Relaxed structures from a DFT study of Al(CH3CH(CH2)CH3)2Cp adsorbed on Al-terminated NiAl(100)

They can include metastable forms and reference structures, such as a clean host or a free molecule. Learned potentials proposed many of the starting structures, and made any amorphous part.

A slab (Al73C13H23Ni54), relaxed in rev-vdW-DF2 with the first 72 atoms held:
163
Lattice="12.2214 0 0 0 12.2214 0 0 0 30" pbc="T T F"
Al 2.037 0 6
Al 6.111 0 6
Al 10.184 0 6
Al 0 2.037 6
Al 4.074 2.037 6
Al 8.148 2.037 6
Al 2.037 4.074 6
Al 6.111 4.074 6
Al 10.184 4.074 6
Al 0 6.111 6
Al 4.074 6.111 6
Al 8.148 6.111 6
Al 2.037 8.148 6
Al 6.111 8.148 6
Al 10.184 8.148 6
Al 0 10.184 6
Al 4.074 10.184 6
Al 8.148 10.184 6
Ni 0 0 7.44
Ni 4.074 0 7.44
Ni 8.148 0 7.44
Ni 2.037 2.037 7.44
Ni 6.111 2.037 7.44
Ni 10.184 2.037 7.44
Ni 0 4.074 7.44
Ni 4.074 4.074 7.44
Ni 8.148 4.074 7.44
Ni 2.037 6.111 7.44
Ni 6.111 6.111 7.44
Ni 10.184 6.111 7.44
Ni 0 8.148 7.44
Ni 4.074 8.148 7.44
Ni 8.148 8.148 7.44
Ni 2.037 10.184 7.44
Ni 6.111 10.184 7.44
Ni 10.184 10.184 7.44
Al 2.037 0 8.881
Al 6.111 0 8.881
Al 10.184 0 8.881
Al 0 2.037 8.881
Al 4.074 2.037 8.881
Al 8.148 2.037 8.881
Al 2.037 4.074 8.881
Al 6.111 4.074 8.881
Al 10.184 4.074 8.881
Al 0 6.111 8.881
Al 4.074 6.111 8.881
Al 8.148 6.111 8.881
Al 2.037 8.148 8.881
Al 6.111 8.148 8.881
Al 10.184 8.148 8.881
Al 0 10.184 8.881
Al 4.074 10.184 8.881
Al 8.148 10.184 8.881
Ni 0 0 10.321
Ni 4.074 0 10.321
Ni 8.148 0 10.321
Ni 2.037 2.037 10.321
Ni 6.111 2.037 10.321
Ni 10.184 2.037 10.321
Ni 0 4.074 10.321
Ni 4.074 4.074 10.321
Ni 8.148 4.074 10.321
Ni 2.037 6.111 10.321
Ni 6.111 6.111 10.321
Ni 10.184 6.111 10.321
Ni 0 8.148 10.321
Ni 4.074 8.148 10.321
Ni 8.148 8.148 10.321
Ni 2.037 10.184 10.321
Ni 6.111 10.184 10.321
Ni 10.184 10.184 10.321
Al 2.04 -0.001 11.794
Al 10.206 0.003 11.784
Al 4.076 2.03 11.776
Al 12.217 2.031 11.788
Al 8.156 2.055 11.782
Al 2.032 4.074 11.752
Al 6.116 4.073 11.777
Al 10.181 4.068 11.786
Al 4.069 6.113 11.752
Al 8.147 6.115 11.793
Al 12.215 6.104 11.757
Al 2.038 8.148 11.755
Al 10.175 8.145 11.78
Al 6.114 8.157 11.786
Al -0.001 10.19 11.778
Al 4.081 10.189 11.787
Al 8.147 10.171 11.782
Al 6.099 12.22 11.782
Ni 8.159 0.003 13.144
Ni 6.129 2.011 13.228
Ni 2.053 2.059 13.241
Ni 0.032 4.098 13.211
Ni 4.038 4.102 13.187
Ni 2.03 6.106 13.241
Ni 6.079 6.117 13.234
Ni 0.024 8.11 13.18
Ni 4.04 8.114 13.208
Ni 10.153 10.197 13.235
Ni 4.089 0.002 13.321
Ni 10.163 1.994 13.304
Ni 8.145 4.078 13.316
Ni 10.193 6.116 13.273
Ni 8.145 8.167 13.323
Ni 2.042 10.169 13.256
Ni 6.157 10.225 13.274
Ni -0.001 12.214 13.319
Al 2.044 0.006 14.638
Al 0.011 2.071 14.615
Al 4.097 2.084 14.617
Al 2.04 4.078 14.633
Al 6.06 4.066 14.6
Al 10.227 4.064 14.599
Al 0.006 6.114 14.632
Al 4.062 6.106 14.624
Al 8.123 6.119 14.633
Al 2.027 8.139 14.622
Al 6.064 8.161 14.616
Al 10.229 8.168 14.617
Al 4.093 10.143 14.612
Al 12.207 10.127 14.595
Al 6.124 0.009 14.729
Al 8.132 2.037 14.683
Al 10.187 12.186 14.72
Al 8.153 10.192 14.754
C 7.092 0.056 16.519
C 8.192 11.166 16.547
C 7.861 1.403 16.607
C 9.54 11.918 16.659
H 10.023 1.821 16.962
H 7.267 2.204 17.104
C 9.246 1.071 17.22
H 10.308 11.343 17.201
H 9.57 4.039 17.335
H 8.03 10.481 17.397
H 6.388 12.141 17.356
H 10.344 6.354 17.848
H 11.934 4.385 18.037
H 8.612 6.15 18.222
C 9.776 4.309 18.398
C 9.628 5.829 18.504
H 11.356 2.8 18.602
C 11.215 3.888 18.707
H 4.95 0.661 18.992
Al 8.546 1.611 18.994
H 5.631 2.299 19.157
H 7.765 4.022 19.176
C 8.769 3.567 19.294
H 9.808 6.162 19.539
H 7.246 11.729 19.53
C 5.201 1.45 19.719
H 11.476 4.161 19.743
C 7.477 0.399 20.143
H 4.262 1.801 20.173
H 9.033 3.752 20.354
C 6.183 0.944 20.78
H 8.145 0.026 20.945
H 5.685 0.112 21.315
H 6.914 2.926 21.337
C 6.471 2.037 21.812
H 5.547 2.357 22.319
H 7.173 1.682 22.582

A slab (Al73C13H23Ni54), relaxed in rev-vdW-DF2 with the first 72 atoms held:
163
Lattice="12.2214 0 0 0 12.2214 0 0 0 30" pbc="T T F"
Al 2.037 0 6
Al 6.111 0 6
Al 10.184 0 6
Al 0 2.037 6
Al 4.074 2.037 6
Al 8.148 2.037 6
Al 2.037 4.074 6
Al 6.111 4.074 6
Al 10.184 4.074 6
Al 0 6.111 6
Al 4.074 6.111 6
Al 8.148 6.111 6
Al 2.037 8.148 6
Al 6.111 8.148 6
Al 10.184 8.148 6
Al 0 10.184 6
Al 4.074 10.184 6
Al 8.148 10.184 6
Ni 0 0 7.44
Ni 4.074 0 7.44
Ni 8.148 0 7.44
Ni 2.037 2.037 7.44
Ni 6.111 2.037 7.44
Ni 10.184 2.037 7.44
Ni 0 4.074 7.44
Ni 4.074 4.074 7.44
Ni 8.148 4.074 7.44
Ni 2.037 6.111 7.44
Ni 6.111 6.111 7.44
Ni 10.184 6.111 7.44
Ni 0 8.148 7.44
Ni 4.074 8.148 7.44
Ni 8.148 8.148 7.44
Ni 2.037 10.184 7.44
Ni 6.111 10.184 7.44
Ni 10.184 10.184 7.44
Al 2.037 0 8.881
Al 6.111 0 8.881
Al 10.184 0 8.881
Al 0 2.037 8.881
Al 4.074 2.037 8.881
Al 8.148 2.037 8.881
Al 2.037 4.074 8.881
Al 6.111 4.074 8.881
Al 10.184 4.074 8.881
Al 0 6.111 8.881
Al 4.074 6.111 8.881
Al 8.148 6.111 8.881
Al 2.037 8.148 8.881
Al 6.111 8.148 8.881
Al 10.184 8.148 8.881
Al 0 10.184 8.881
Al 4.074 10.184 8.881
Al 8.148 10.184 8.881
Ni 0 0 10.321
Ni 4.074 0 10.321
Ni 8.148 0 10.321
Ni 2.037 2.037 10.321
Ni 6.111 2.037 10.321
Ni 10.184 2.037 10.321
Ni 0 4.074 10.321
Ni 4.074 4.074 10.321
Ni 8.148 4.074 10.321
Ni 2.037 6.111 10.321
Ni 6.111 6.111 10.321
Ni 10.184 6.111 10.321
Ni 0 8.148 10.321
Ni 4.074 8.148 10.321
Ni 8.148 8.148 10.321
Ni 2.037 10.184 10.321
Ni 6.111 10.184 10.321
Ni 10.184 10.184 10.321
Al 8.151 2.045 11.731
Al 6.114 4.07 11.733
Al 0.004 2.035 11.787
Al 4.066 1.998 11.763
Al 2.027 4.07 11.768
Al 10.18 4.078 11.764
Al 4.061 6.132 11.77
Al 8.147 6.111 11.769
Al 12.219 6.111 11.762
Al 6.104 8.15 11.781
Al 10.181 8.147 11.763
Al 2.061 8.19 11.828
Al 0.047 10.211 11.824
Al 4.051 10.189 11.843
Al 8.14 10.177 11.768
Al 2.05 12.194 11.83
Al 6.077 12.203 11.77
Al 10.207 12.217 11.766
Ni 8.132 0.034 13.116
Ni 4.095 4.048 13.129
Ni 12.218 8.146 13.136
Ni 6.127 2.039 13.154
Ni 10.144 2.043 13.217
Ni 8.115 4.04 13.207
Ni 12.204 4.119 13.238
Ni 1.989 6.115 13.231
Ni 6.096 6.052 13.208
Ni 10.2 6.128 13.229
Ni 10.199 10.151 13.214
Ni 2.064 2.05 13.267
Ni 8.188 8.147 13.257
Ni 6.123 10.199 13.303
Ni 12.215 0.019 13.35
Ni 4.068 8.144 13.366
Ni 4.086 12.197 13.411
Ni 2.099 10.21 13.64
Al 10.12 -0.001 14.581
Al 6.195 0.063 14.627
Al 8.132 2.025 14.619
Al 4.144 2.098 14.593
Al 12.169 2.119 14.601
Al 6.099 4.05 14.618
Al 2.063 4.082 14.614
Al 10.136 4.085 14.598
Al 4.056 6.032 14.586
Al 8.15 6.063 14.591
Al 6.176 8.071 14.552
Al 8.18 10.24 14.598
Al 2.008 0.118 14.687
Al 12.183 6.092 14.719
Al 1.992 8.052 14.734
Al 10.163 8.12 14.709
Al 12.139 10.158 14.714
Al 4.213 10.13 14.776
H 1.937 1.159 16.475
C 12.199 7.031 16.525
C 11.087 8.125 16.515
C 1.321 7.806 16.646
C 11.835 9.481 16.615
Al 2.316 10.491 16.64
H 5.293 10.455 16.636
C 2.307 0.312 17.104
H 4.408 7.877 17.098
H 6.793 8.692 17.138
C 4.356 10.054 17.09
H 3.39 0.53 17.183
H 2.07 7.235 17.22
H 11.234 10.228 17.158
C 0.974 9.175 17.273
H 12.05 6.333 17.367
H 10.391 7.976 17.359
H 11.912 1.118 17.593
C 4.687 8.705 17.779
H 4.224 10.829 17.876
C 6.191 8.597 18.06
H 12.009 11.69 18.259
C 0.107 0.51 18.414
H 0.852 9.084 18.376
C 1.628 0.616 18.474
H 6.441 7.628 18.519
H 1.877 1.67 18.702
H 6.515 9.399 18.744
H 2.832 8.569 18.951
C 3.919 8.52 19.09
H 11.878 0.864 19.355
H 4.156 7.541 19.535
H 1.961 10.916 19.465
C 2.2 11.983 19.606
H 3.294 12.086 19.68
H 4.208 9.297 19.817
H 1.771 0.067 20.572

A slab (Al73C13H23Ni54), relaxed in rev-vdW-DF2 with the first 72 atoms held:
163
Lattice="12.2214 0 0 0 12.2214 0 0 0 30" pbc="T T F"
Al 2.037 0 6
Al 6.111 0 6
Al 10.184 0 6
Al 0 2.037 6
Al 4.074 2.037 6
Al 8.148 2.037 6
Al 2.037 4.074 6
Al 6.111 4.074 6
Al 10.184 4.074 6
Al 0 6.111 6
Al 4.074 6.111 6
Al 8.148 6.111 6
Al 2.037 8.148 6
Al 6.111 8.148 6
Al 10.184 8.148 6
Al 0 10.184 6
Al 4.074 10.184 6
Al 8.148 10.184 6
Ni 0 0 7.44
Ni 4.074 0 7.44
Ni 8.148 0 7.44
Ni 2.037 2.037 7.44
Ni 6.111 2.037 7.44
Ni 10.184 2.037 7.44
Ni 0 4.074 7.44
Ni 4.074 4.074 7.44
Ni 8.148 4.074 7.44
Ni 2.037 6.111 7.44
Ni 6.111 6.111 7.44
Ni 10.184 6.111 7.44
Ni 0 8.148 7.44
Ni 4.074 8.148 7.44
Ni 8.148 8.148 7.44
Ni 2.037 10.184 7.44
Ni 6.111 10.184 7.44
Ni 10.184 10.184 7.44
Al 2.037 0 8.881
Al 6.111 0 8.881
Al 10.184 0 8.881
Al 0 2.037 8.881
Al 4.074 2.037 8.881
Al 8.148 2.037 8.881
Al 2.037 4.074 8.881
Al 6.111 4.074 8.881
Al 10.184 4.074 8.881
Al 0 6.111 8.881
Al 4.074 6.111 8.881
Al 8.148 6.111 8.881
Al 2.037 8.148 8.881
Al 6.111 8.148 8.881
Al 10.184 8.148 8.881
Al 0 10.184 8.881
Al 4.074 10.184 8.881
Al 8.148 10.184 8.881
Ni 0 0 10.321
Ni 4.074 0 10.321
Ni 8.148 0 10.321
Ni 2.037 2.037 10.321
Ni 6.111 2.037 10.321
Ni 10.184 2.037 10.321
Ni 0 4.074 10.321
Ni 4.074 4.074 10.321
Ni 8.148 4.074 10.321
Ni 2.037 6.111 10.321
Ni 6.111 6.111 10.321
Ni 10.184 6.111 10.321
Ni 0 8.148 10.321
Ni 4.074 8.148 10.321
Ni 8.148 8.148 10.321
Ni 2.037 10.184 10.321
Ni 6.111 10.184 10.321
Ni 10.184 10.184 10.321
Al 2.044 0.007 11.788
Al 6.106 0.001 11.777
Al 10.19 0.004 11.755
Al 0.007 2.042 11.786
Al 4.069 2.019 11.785
Al 8.15 2.044 11.78
Al 2.016 4.067 11.787
Al 6.122 4.075 11.78
Al 10.183 4.074 11.793
Al 0.002 6.103 11.78
Al 4.074 6.125 11.782
Al 8.14 6.107 11.784
Al 2.044 8.144 11.778
Al 6.106 8.142 11.786
Al 10.184 8.151 11.753
Al 0 10.186 11.751
Al 4.075 10.182 11.794
Al 8.148 10.184 11.755
Ni 4.066 4.07 13.142
Ni 6.095 2.068 13.235
Ni 2.067 6.089 13.239
Ni 10.179 6.139 13.24
Ni 8.181 8.181 13.203
Ni 12.194 8.182 13.189
Ni 2.015 10.174 13.239
Ni 10.189 10.191 13.245
Ni 8.186 12.196 13.185
Ni 12.196 12.186 13.198
Ni 4.08 0.005 13.318
Ni 10.181 2.023 13.266
Ni 2.076 2.065 13.308
Ni -0.001 4.071 13.335
Ni 8.126 4.077 13.31
Ni 6.069 6.07 13.27
Ni 4.074 8.134 13.324
Ni 6.128 10.18 13.253
Al 6.166 0.015 14.594
Al 0.011 1.982 14.599
Al 8.13 1.994 14.618
Al 10.166 4.09 14.624
Al 0.011 6.161 14.598
Al 8.132 6.156 14.612
Al 1.992 8.129 14.614
Al 6.156 8.131 14.612
Al 10.189 8.157 14.624
Al 4.07 10.183 14.636
Al 8.156 10.191 14.623
Al 12.219 10.183 14.631
Al 2 12.214 14.617
Al 10.185 12.216 14.634
Al 4.1 2.042 14.716
Al 2.042 4.091 14.718
Al 6.104 4.069 14.737
Al 4.069 6.1 14.739
C 5.141 4.029 16.529
C 4.032 5.133 16.532
C 4.384 2.682 16.645
C 2.687 4.364 16.649
H 2.267 2.217 17.055
H 4.978 1.911 17.162
H 1.904 4.955 17.166
C 3.033 2.992 17.275
H 5.839 4.183 17.37
H 4.188 5.835 17.37
H 0.17 3.17 17.458
H 10.729 2.72 17.903
C 11.635 3.238 18.259
H 11.386 4.304 18.387
H 1.07 1.013 18.605
H 11.616 0.57 19
Al 2.888 3.473 19.204
H 6.679 3.025 19.294
C 0.27 1.137 19.355
H 5.415 1.782 19.429
H 4.99 4.919 19.536
C 12.155 2.618 19.558
C 6.096 2.428 20.012
C 1.129 3.398 20.129
C 4.385 4.299 20.221
H 0.614 0.674 20.293
H 11.325 2.666 20.291
H 0.833 4.452 20.307
H 6.793 1.77 20.554
C 5.308 3.319 20.975
H 3.934 4.999 20.951
H 1.368 3.012 21.14
H 3.816 1.794 21.437
H 6.045 3.906 21.558
C 4.52 2.462 21.968
H 5.186 1.821 22.566
H 3.93 3.082 22.659

A slab (Al73C13H23Ni54), relaxed in rev-vdW-DF2 with the first 72 atoms held:
163
Lattice="12.2214 0 0 0 12.2214 0 0 0 30" pbc="T T F"
Al 2.037 0 6
Al 6.111 0 6
Al 10.184 0 6
Al 0 2.037 6
Al 4.074 2.037 6
Al 8.148 2.037 6
Al 2.037 4.074 6
Al 6.111 4.074 6
Al 10.184 4.074 6
Al 0 6.111 6
Al 4.074 6.111 6
Al 8.148 6.111 6
Al 2.037 8.148 6
Al 6.111 8.148 6
Al 10.184 8.148 6
Al 0 10.184 6
Al 4.074 10.184 6
Al 8.148 10.184 6
Ni 0 0 7.44
Ni 4.074 0 7.44
Ni 8.148 0 7.44
Ni 2.037 2.037 7.44
Ni 6.111 2.037 7.44
Ni 10.184 2.037 7.44
Ni 0 4.074 7.44
Ni 4.074 4.074 7.44
Ni 8.148 4.074 7.44
Ni 2.037 6.111 7.44
Ni 6.111 6.111 7.44
Ni 10.184 6.111 7.44
Ni 0 8.148 7.44
Ni 4.074 8.148 7.44
Ni 8.148 8.148 7.44
Ni 2.037 10.184 7.44
Ni 6.111 10.184 7.44
Ni 10.184 10.184 7.44
Al 2.037 0 8.881
Al 6.111 0 8.881
Al 10.184 0 8.881
Al 0 2.037 8.881
Al 4.074 2.037 8.881
Al 8.148 2.037 8.881
Al 2.037 4.074 8.881
Al 6.111 4.074 8.881
Al 10.184 4.074 8.881
Al 0 6.111 8.881
Al 4.074 6.111 8.881
Al 8.148 6.111 8.881
Al 2.037 8.148 8.881
Al 6.111 8.148 8.881
Al 10.184 8.148 8.881
Al 0 10.184 8.881
Al 4.074 10.184 8.881
Al 8.148 10.184 8.881
Ni 0 0 10.321
Ni 4.074 0 10.321
Ni 8.148 0 10.321
Ni 2.037 2.037 10.321
Ni 6.111 2.037 10.321
Ni 10.184 2.037 10.321
Ni 0 4.074 10.321
Ni 4.074 4.074 10.321
Ni 8.148 4.074 10.321
Ni 2.037 6.111 10.321
Ni 6.111 6.111 10.321
Ni 10.184 6.111 10.321
Ni 0 8.148 10.321
Ni 4.074 8.148 10.321
Ni 8.148 8.148 10.321
Ni 2.037 10.184 10.321
Ni 6.111 10.184 10.321
Ni 10.184 10.184 10.321
Al 10.185 0.014 11.781
Al 4.073 2.041 11.752
Al 8.155 2.034 11.778
Al 12.217 2.031 11.785
Al 2.037 4.074 11.755
Al 6.111 4.076 11.751
Al 10.185 4.073 11.794
Al 4.079 6.115 11.755
Al 8.155 6.119 11.788
Al 12.216 6.112 11.778
Al 10.18 8.13 11.786
Al 2.039 8.155 11.78
Al 6.118 8.153 11.787
Al 0.011 10.185 11.78
Al 4.073 10.185 11.792
Al 8.126 10.177 11.787
Al 2.03 12.218 11.783
Al 6.113 12.213 11.78
Ni 10.177 10.181 13.141
Ni 4.069 0.029 13.241
Ni 2.071 2.071 13.203
Ni 6.083 2.072 13.188
Ni 4.078 4.08 13.246
Ni 8.125 4.064 13.24
Ni 2.076 6.085 13.185
Ni 6.086 6.075 13.197
Ni 12.204 8.179 13.237
Ni 8.178 12.2 13.237
Ni 10.185 2.026 13.322
Ni 0.017 4.07 13.253
Ni 10.19 6.118 13.32
Ni 4.071 8.134 13.266
Ni 8.188 8.177 13.309
Ni 2.015 10.187 13.309
Ni 6.11 10.182 13.336
Ni 12.182 12.181 13.267
Al 2.021 0.046 14.612
Al 6.123 0.051 14.597
Al 0.045 2.02 14.611
Al 4.079 2.047 14.625
Al 8.103 2.019 14.613
Al 2.045 4.081 14.623
Al 6.109 4.073 14.631
Al 10.181 4.072 14.636
Al 0.056 6.127 14.595
Al 4.074 6.106 14.633
Al 8.11 6.104 14.618
Al 2.018 8.105 14.618
Al 6.122 8.093 14.601
Al 4.055 10.201 14.622
Al 10.21 8.154 14.722
Al 8.153 10.203 14.718
Al 12.215 10.182 14.735
Al 10.181 12.213 14.733
C 11.254 10.145 16.527
C 10.147 11.251 16.526
C 10.494 8.799 16.649
C 8.801 10.486 16.648
H 8.378 8.342 17.081
H 11.087 8.029 17.169
H 8.018 11.08 17.16
C 9.148 9.117 17.282
H 6.283 9.32 17.442
H 11.953 10.3 17.367
H 10.307 11.958 17.361
H 4.608 8.945 17.913
C 5.527 9.464 18.234
H 5.305 10.543 18.286
H 7.135 7.24 18.735
H 5.451 6.855 19.153
Al 9.008 9.681 19.188
H 0.609 9.229 19.305
H 11.556 7.993 19.414
C 6.336 7.428 19.473
H 11.13 11.115 19.497
C 6.029 8.925 19.575
C 0.007 8.635 20.011
C 7.24 9.716 20.098
C 10.517 10.509 20.188
H 6.967 10.787 20.197
H 5.198 9.04 20.299
H 6.67 7.022 20.441
H 0.689 7.972 20.566
H 10.071 11.223 20.907
C 11.428 9.531 20.958
H 7.462 9.399 21.136
H 9.923 8.012 21.402
H 12.156 10.118 21.55
C 10.622 8.678 21.941
H 11.276 8.036 22.551
H 10.024 9.303 22.622

A slab (Al73C13H23Ni54), relaxed in rev-vdW-DF2 with the first 72 atoms held:
163
Lattice="12.2214 0 0 0 12.2214 0 0 0 30" pbc="T T F"
Al 2.037 0 6
Al 6.111 0 6
Al 10.184 0 6
Al 0 2.037 6
Al 4.074 2.037 6
Al 8.148 2.037 6
Al 2.037 4.074 6
Al 6.111 4.074 6
Al 10.184 4.074 6
Al 0 6.111 6
Al 4.074 6.111 6
Al 8.148 6.111 6
Al 2.037 8.148 6
Al 6.111 8.148 6
Al 10.184 8.148 6
Al 0 10.184 6
Al 4.074 10.184 6
Al 8.148 10.184 6
Ni 0 0 7.44
Ni 4.074 0 7.44
Ni 8.148 0 7.44
Ni 2.037 2.037 7.44
Ni 6.111 2.037 7.44
Ni 10.184 2.037 7.44
Ni 0 4.074 7.44
Ni 4.074 4.074 7.44
Ni 8.148 4.074 7.44
Ni 2.037 6.111 7.44
Ni 6.111 6.111 7.44
Ni 10.184 6.111 7.44
Ni 0 8.148 7.44
Ni 4.074 8.148 7.44
Ni 8.148 8.148 7.44
Ni 2.037 10.184 7.44
Ni 6.111 10.184 7.44
Ni 10.184 10.184 7.44
Al 2.037 0 8.881
Al 6.111 0 8.881
Al 10.184 0 8.881
Al 0 2.037 8.881
Al 4.074 2.037 8.881
Al 8.148 2.037 8.881
Al 2.037 4.074 8.881
Al 6.111 4.074 8.881
Al 10.184 4.074 8.881
Al 0 6.111 8.881
Al 4.074 6.111 8.881
Al 8.148 6.111 8.881
Al 2.037 8.148 8.881
Al 6.111 8.148 8.881
Al 10.184 8.148 8.881
Al 0 10.184 8.881
Al 4.074 10.184 8.881
Al 8.148 10.184 8.881
Ni 0 0 10.321
Ni 4.074 0 10.321
Ni 8.148 0 10.321
Ni 2.037 2.037 10.321
Ni 6.111 2.037 10.321
Ni 10.184 2.037 10.321
Ni 0 4.074 10.321
Ni 4.074 4.074 10.321
Ni 8.148 4.074 10.321
Ni 2.037 6.111 10.321
Ni 6.111 6.111 10.321
Ni 10.184 6.111 10.321
Ni 0 8.148 10.321
Ni 4.074 8.148 10.321
Ni 8.148 8.148 10.321
Ni 2.037 10.184 10.321
Ni 6.111 10.184 10.321
Ni 10.184 10.184 10.321
Al 2.03 4.071 11.744
Al 0.013 6.111 11.737
Al 2.018 0.002 11.782
Al 4.065 2.038 11.761
Al 8.155 2.046 11.769
Al 12.211 2.022 11.777
Al 6.112 4.098 11.774
Al 10.181 4.059 11.77
Al 4.086 6.13 11.761
Al 8.148 6.115 11.785
Al 6.115 8.142 11.793
Al 2.053 8.151 11.77
Al 10.171 8.154 11.783
Al -0.001 10.187 11.788
Al 4.077 10.184 11.802
Al 8.147 10.164 11.78
Al 6.099 12.207 11.771
Al 10.203 12.219 11.783
Ni 8.142 12.219 13.119
Ni 4.08 0.012 13.238
Ni 6.132 2.027 13.191
Ni 2.005 2.063 13.246
Ni 0.019 4.083 13.183
Ni 4.02 4.103 13.171
Ni 2.025 6.101 13.208
Ni 10.259 6.094 13.186
Ni 0.024 8.101 13.219
Ni 12.193 0.009 13.343
Ni 10.16 2.001 13.267
Ni 8.157 4.045 13.274
Ni 6.122 6.164 13.338
Ni 4.117 8.161 13.278
Ni 8.076 8.17 13.343
Ni 2.041 10.173 13.252
Ni 6.134 10.161 13.257
Ni 10.152 10.215 13.254
Al 2.049 0.008 14.602
Al 4.079 2.081 14.566
Al 12.194 2.08 14.627
Al 2.025 4.08 14.626
Al 6.062 4.053 14.562
Al 10.223 4.064 14.609
Al 0.016 6.092 14.626
Al 4.034 6.098 14.558
Al 8.241 6.082 14.563
Al 2.055 8.141 14.612
Al 10.19 8.147 14.585
Al 12.208 10.135 14.606
Al 6.098 0.03 14.658
Al 8.135 2.04 14.707
Al 4.071 10.209 14.7
Al 8.139 10.224 14.704
Al 10.147 12.216 14.762
Al 6.06 8.15 14.879
C 8.056 1.091 16.501
C 9.107 12.158 16.529
C 6.677 0.383 16.586
C 8.27 10.839 16.639
H 6.606 5.741 16.697
C 6.47 7.897 16.923
H 7.537 8.186 16.936
H 5.926 1.016 17.088
H 4.17 6.358 17.116
Al 5.237 10.186 17.064
H 8.81 10.072 17.221
H 8.214 1.781 17.348
C 6.927 11.25 17.273
H 9.782 0.053 17.396
H 2.247 10.728 17.357
C 6.331 6.466 17.494
H 3.796 0.408 17.764
H 6.044 8.506 17.761
C 4.901 6.155 17.924
H 4.786 5.1 18.216
H 8.349 6.396 18.325
H 2.192 0.773 18.434
C 2.663 10.856 18.38
H 7.084 11.41 18.368
C 3.062 0.104 18.531
H 3.541 8.876 18.478
C 3.882 9.927 18.512
C 7.309 6.241 18.652
H 4.604 6.785 18.779
H 7.225 5.216 19.047
H 1.231 9.445 19.231
H 0.666 11.136 19.233
C 1.549 10.49 19.366
H 3.52 0.284 19.518
H 7.106 6.942 19.478
H 4.35 10.071 19.507
H 1.898 10.604 20.406
